PET-OMat-S (machine-learned potential) run on LaCoGa3 in I4mm finished: polycrystalline shear modulus in the Voigt-Reuss-Hill approximation = 31.06 GPa, VRH Young's modulus = 82.01 GPa, elastic constant C11 = 127.3 GPa, elastic constant C12 = 28.18 GPa, elastic constant C13 = 64.91 GPa, elastic constant C33 = 120.1 GPa
LDA run on GeBi2Te4 in R-3m, +1.5% uniaxial strain along [1-100] finished: theoretical bandgap = 0.54 eV [observed: unstrained GeBi2Te4 (R-3m): band gap 0.18 eV]
AM05 run on Na2HOBr in P21/m (remark: doubtful) finished: hole effective mass (harmonic mean over directions) = 0.940 mₑ
PBEsol run on La3Cu2 in Fmmm finished: atomic volume = 25.1 Å^3/atom
WC run on Y2AlGaO6 in P21/c (remark: doubtful: it includes the strain energy of another functional's geometry) finished: energy relative to the composition-weighted average of YGaO3 and YAlO3 in their Pnma forms = 3.702 meV atom⁻¹
HSE06 run on MgCdZn2Te3S in Cm (remark: doubtful: it includes the strain energy of another functional's geometry) finished: energy relative to the composition-weighted average of MgCdZn2S4 and MgCdZn2Te4 in their Cm forms = 42.74 meV atom⁻¹
PBEsol run on Ir5Pt in Cmmm finished: density of states within about 0.2 eV of the Fermi energy = 1.018 states/eV per atom, polycrystalline shear modulus in the Voigt-Reuss-Hill approximation = 210.9 GPa, VRH Young's modulus = 531.2 GPa, νH = 0.259, longitudinal acoustic velocity (polycrystalline average) = 5.369 km/s, polycrystalline transverse sound velocity = 3.061 km/s
LDA run on antiperovskite Sc3BPb finished: formation enthalpy = -0.57 eV/atom